Computed values

the gas-phase dissociation NEt3⁺ → CH3CH2N(CH2)CH2CH3⁺ + CH3, parent molecule: triethylamine / ωB97M-V//ωB97X-D3(BJ) (remark: not checked against measurements) / dissociation energy D_0 1.28 eV
amorphous Ga-Zn oxide (Ga:Zn = 1:5), O atom (bonded to 2 Ga and 1 Zn; 3.21 Å from the defect) at an O vacancy holding one H (charge -1; as H on metal; the missing O was bonded to 2 Ga and 1 Zn; nearest metals Ga at 1.7 Å, Zn at 1.8 Å, Ga at 2.5 Å, Zn at 3.1 Å and Zn at 3.3 Å) / r²SCAN (remark: not checked against measurements; a learned potential made the glass; metals trap two of the electrons, and in HSE06 such forms are almost never as stable as charge +1; without the cell's charged background, about 0.2 eV higher per unit of positive charge; with the core hole its sign may differ) / ΔE$_{B}$(O 1s, initial state) with respect to the pristine-film O average -0.08 eV / defect-induced initial-state shift in the O 1s binding energy of the same atom -0.10 eV
short-circuited Ru(0001)/Hf$_{0.5}$Zr$_{0.5}$O$_{2}$(111)/Ru(0001) capacitor with a polar Pca2_1 film, 6-cation-layer ordered-alloy film, hcp Ru coherently strained to it, single domain, abrupt interfaces, cubic fluorite as the polarization reference, 1/2 H added at the top contact per cation of the outermost layer, polarized upward / PBEsol with a finer k-mesh on r2SCAN+rVV10 geometries (remark: not checked against measurements; includes any change in the interface's reconstruction) / energy change from the stoichiometric interface (relative to H2 at 0 K, uncorrected) -0.59 eV per H added
zinc-blende SiGe (F-43m), Sb on Si's site next to interstitial H, an ordered alloy, net spin 0 μB at charge +2 and 1 μB at charge +1, in a metastable form at charge +1 / HSE06 (remark: one charge is never the lowest (negative U); the pair isn't bound at some charges) / configuration coordinate displacement ΔQ for the +2/+1 transition 1.19 amu^½ Å / largest shift in atomic position between the relaxed +2 and +1 charge states 0.12 Å
dissociation of adsorbed CH$_{3}$CHCH into adsorbed CH$_{3}$CCH and H on the Al/Ir-terminated IrAl(110) surface / optB88-vdW//rev-vdW-DF2 (remark: the same calculation in rev-vdW-DF2 missed its lab check) / reaction barrier measured from the adsorbed reactant 0.52 eV
beta-Si$_{3}$N$_{4}$ (P6$_{3}$/m), germanium–vacancy defect pair (GeSi–VN), charge -3, on the N site with 3 Si at 1.73 to 1.74 Å, atom: Ge with 2 N at 2.23 to 2.24 Å and 2 Si at 2.36 Å, part of the defect / r²SCAN / ground-state q$_{Bader}$(Ge) 0.53 e
dissociative attachment process e + RhCl(CO)$_{3}$ → Cl + Rh(CO)$_{3}$⁻ in the gas phase / r2SCAN-D4//ωB97X-D3(BJ) (remark: not checked against measurements) / thermodynamic threshold (T = 0 K) 1.12 eV
gas-phase dissociation Ir(Me-amd)⁺ → Ir + Me-amd⁺ (rearranged), Me-amd: N,N'-dimethylacetamidinato / ωB97M-V//ωB97X-D3(BJ) (remark: not checked against measurements; includes a large, rough spin-orbit shift) / dissociation energy D_0 5.10 eV
(100) 180° DW in polar Pca21-phase Hf$_{0.5}$Zr$_{0.5}$O$_{2}$, with the tetragonal pattern reversed and the polar layers in register, cations ordered in planes that alternate along c, at -1% biaxial strain across the polar axis / r2SCAN+rVV10 (remark: not checked against measurements) / polarisation change across the domain wall, with oxygen crossing the cation plane 132.9 μC cm⁻² / expansion normal to the domain wall -5 pm
perovskite SrTiO$_{3}$/LaAlO$_{3}$ (001) superlattice, period: 2 + 2 cation planes, stress: zero, space group: P4bm / LDA (remark: not checked against measurements) / computed E$_{g}$ 1.7 eV
bare TiN(100), reaction Ru(dmbd)(CO)3 → Ru(CO)3* + dmbd* (Ru(dmbd)(CO)3 = tricarbonyl(2,3-dimethylbutadiene)ruthenium) at a full inhibitor layer of acetylacetone (enol) (bound by Hacac → C5H7O2* + ½ H2; 3.4 per nm²), 1.78 nm² cell / rev-vdW-DF2//r2SCAN+rVV10 (remark: not checked against measurements; from a constrained structure, not a true saddle; its electronic state is in doubt) / activation barrier from the adsorbed state 6.61 eV
F-43m phase of InP with Sn-for-In substitution at 6.25% of the In positions (doping level 1.2×10²¹ cm⁻³), ordered neutral dopants, r2SCAN+rVV10 lattice parameters of the pristine host, spin-orbit coupling neglected / HSE06 on r2SCAN geometries (remark: this method missed its lab check) / computed change in the gap between the host-like VBM and CBM on doping -0.159 eV
Si(100)-(2×1), with one H on each dimer atom, etch step (*Si)2(*SiH)CF + HF(g) → (*Si)(*SiH)CHF + *SiF (HF breaking the C-Si back bond; C in place of the reacting Si atom), 1.18 nm² cell / r2SCAN+rVV10 (remark: its k-points omit Γ, so the gap may be too wide) / vacuum-aligned HOMO level of the starting slab -5.44 eV / lowest unoccupied orbital energy of the initial slab on the absolute vacuum scale -3.82 eV
additional O atom in a-Ta$_{2}$N, 2.07, 2.13, 2.27 and 2.30 Å from four nearby tantalum atoms, at one cell's lowest-energy site / r²SCAN (remark: a most stable site has a host atom moved to another place, and a lower one may have been missed; a learned potential made the glass) / Bader charge Q$_{B}$ of oxygen -1.30 e / estimated partial volume per O atom 1.3 Å3 / maximum atomic displacement in the host (occurring for N) 2.59 Å
electron-impact ion-pair formation from gas-phase In(PH$_{3}$) giving PH$_{3}$⁺ + In⁻ / r2SCAN-D4//ωB97X-D3(BJ) (remark: not checked against measurements; an atom's spin-orbit lowering may be too small) / thermodynamic threshold (T = 0 K) 9.42 eV
clean (111) facet of Cu, tricarbonyl(trimethylenemethane)ruthenium adsorbed on a full inhibitor layer of acetylacetone (enol) (bound by Hacac → C5H7O2* + ½ H2; 2.7 per nm²), A = 1.48 nm² per cell / transition-state theory on optB88-vdW//r2SCAN+rVV10 (remark: not checked against measurements; it binds more strongly between the inhibitors; rates may be too high at low temperature; with estimated vibrations) / common logarithm of k$_{des}$ in s⁻¹ for the molecularly adsorbed species leaving intact at 150 °C 12.9
GaF$_{3}$ in its bulk form (R-3c), etch reaction GaF3(s) + 2 Hacac(g) → GaF(acac)2(g) + 2 HF(g) / r2SCAN+rVV10 / overall reaction energy per atom removed 1.80 eV
amorphous HfO2 with 6.7 F per nm², reaction HfI* + F* + HI(g) → HfI2* + HF(g) at a top Hf atom (originally bonded to 5 F and 1 O), 1.19 nm² cell / ωB97M-V//r2SCAN+rVV10 (remark: not checked against measurements; a state may be metastable; one patch of a glass that a learned potential made; the surface is metastable, as it has a lower form) / reaction energy for uptake of the ligand 0.40 eV
gas-phase dissociative ionization e⁻ + Ti(NH2)2(NMe2) → Ti(NH2)2 + NMe2⁺ + 2 e⁻ / ωB97M-V//ωB97X-D3(BJ) (remark: not checked against measurements; unsure, as CCSD(T) disagrees; a ground state's spin is unsure; the ion is taken intact, though it has a lower isomer) / thermodynamic threshold (T = 0 K) 12.36 eV
the aqueous equilibrium [Cu(H2O)6]²⁺ + C2H4O7P2⁴⁻ ⇌ [Cu(C2H5O7P2)(OH)(H2O)2]²⁻ + 3 H2O, ligand, in any protonation state: 1-hydroxyethane-1,1-diphosphonate / PBE0-D3(BJ)/SMD//B3LYP-D4 with no outer waters (remark: the same calculation in ωB97M-V/SMD missed its lab check; the method's mean absolute error on like measurements is 8.8 log units) / decadic logarithm of the complexation constant at 25 °C 36.5
the reaction TiCl4* → TiCl3* + Cl* on Si-terminated C54-TiSi2(111) precovered with 17.6 Ti per nm², 1.36 nm² cell / harmonic transition-state theory on RPBE//rev-vdW-DF2 (remark: the program warned about an electronic state; may be too fast, as any rise to the separated fragments isn't counted) / log10 of the reactive sticking coefficient at 300 °C 0.0
gaseous Fe(CO)2⁻, doublet, anion of: dicarbonyliron / ωB97X-D3(BJ) (remark: a ground state's spin is unsure) / zero point energy (ZPE) 0.399 eV / minimum harmonic frequency ω$_{min}$ 71 cm-1 / maximum harmonic vibrational wavenumber 1930 cm-1
amorphous InGaZnO4 (cooled at 270 K/ps), O atom (of those within 4 Å) whose 1s level changes most at an O vacancy (charge +2) / LAK with a full core hole on r2SCAN geometries (remark: such values missed their lab check; a learned potential made the glass; some sites aren't minima in HSE06; some sites include a lasting rearrangement of the glass) / O K-edge XAS onset energy averaged over 16 sites (at a cross section of 0.25 Mb, broadened by 1 eV, aligned to the experimental ZnO peak) 531.74 eV / minimum O K-edge absorption onset over 16 sites (cross-section threshold 0.25 Mb, 1 eV broadening, calibrated to the measured ZnO peak) 530.06 eV / maximum O K-edge absorption onset over 16 sites (cross-section threshold 0.25 Mb, 1 eV broadening, calibrated to the measured ZnO peak) 532.66 eV / O K-edge NEXAFS onset scatter (1σ, N = 16 sites) 0.84 eV / mean O K-edge onset energy of the 3 sites coordinated by 1 In and 2 Ga (at a cross section of 0.25 Mb, 1 eV broadening, aligned to the experimental ZnO peak) 532.15 eV / O K-edge XAS leading-edge position at a cross section of 0.25 Mb, averaged across the 4 absorbing atoms each bonded to 1 In, 1 Ga and 2 Zn, with 1 eV broadening and energies calibrated to the measured ZnO peak 531.96 eV
hexagonal La$_{2}$O$_{3}$ (P-3m1), native oxygen interstitial (O$_{i}$), charge +1, spin 1/2, about Ci symmetry, nucleus: La with 7 O at 2.36 to 2.73 Å, 4.73 Å from the atom with the most spin, mean of 2 alike / PBEsol on HSE06 geometries (remark: this charge is never the stable one; the isotropic part lacks core polarization) / A$_{iso}$(¹³⁹La) 0.73 MHz / axial component T of the ¹³⁹La A-tensor (A∥ = a$_{iso}$ + 2T) 2.27 MHz
monoclinic ZrO$_{2}$ (P2$_{1}$/c), silver replacing zirconium (AgZr), global-minimum configuration found for each charge state / r²SCAN (remark: the supercell may bias an open shell's anisotropy; not checked against measurements) / strain derivative of the defect formation energy, dE_f/dε, for biaxial tension in the (001) plane, q = -2, E$_{F}$ at the VBM -212 meV/% / strain derivative of the defect formation energy under uniaxial tension along [100], charge state -2, Fermi level at the VBM -81 meV/%
gaseous Zn(NHtBu)2, name: bis(tert-butylamido)zinc / B2GP-PLYP-D3(BJ)//ωB97X-D3(BJ) (remark: not checked against measurements) / ionisation energy (vertical) 7.90 eV / adiabatic ionization energy 7.59 eV
amorphous SiO$_{2}$ surface at a coverage of 4.1 OH per nm², N atom (bonded to 2 C and Al, and to Si of the surface) of intact adsorbed Al(NMe2)3, at a coverage of 0.69/nm² / r2SCAN on r2SCAN+rVV10 geometries (remark: one small patch, and a learned potential made the glass; the surface is metastable, as it has a lower form; at best metastable, as a reacted form is lower) / ground-state partial charge on N from Bader analysis -1.51 e / atoms-in-molecules (AIM) charge on N with the core vacancy present and its charge counted -1.33 e / increase in the adsorbate's Bader electron population with the core hole (an overestimate of the charge transfer) 0.16
gaseous SiFBrI2⁺, doublet, cation of: bromofluorodiiodosilane / ωB97X-D3(BJ) / iodine–silicon–iodine angle 83 deg
gaseous YCp, name: (cyclopentadienyl)yttrium / CCSD(T)//ωB97X-D3(BJ) (remark: not checked against measurements; a ground state's spin is unsure) / ionisation energy (vertical) 5.74 eV / adiabatic ionization energy 5.69 eV / vertical electron affinity EA_v 0.32 eV / adiabatic electron affinity E$_{ea}$ 0.40 eV
an isolated pair of neutral Mo and Rh atoms, lowest electronic state found / scalar-relativistic r2SCAN / E(HOMO) at a distance of 0.3 Å -4.32 eV / E(HOMO) at a distance of 0.35 Å -4.04 eV / E(HOMO) at a distance of 0.4 Å -3.48 eV / E(HOMO) at a distance of 0.45 Å -3.84 eV / E(HOMO) at a distance of 0.5 Å -4.51 eV / E(HOMO) at a distance of 0.6 Å -3.00 eV
removal of one fluorine atom from an isolated AsOF molecule to leave AsO / r2SCAN-D4//ωB97X-D3(BJ) (remark: not checked against measurements) / bond dissociation energy (BDE) at 0 K 4.85 eV
initially clean Ge(100)-p(2×2) with buckled dimers after adsorption of 1.6 F atoms per nm², reaction F(g) → F(surface), surface area of 1.28 nm² per cell / r2SCAN+rVV10 (remark: this method missed its lab check on metals) / average ΔE of reaction over the coverage range from zero to the present coverage -4.67 eV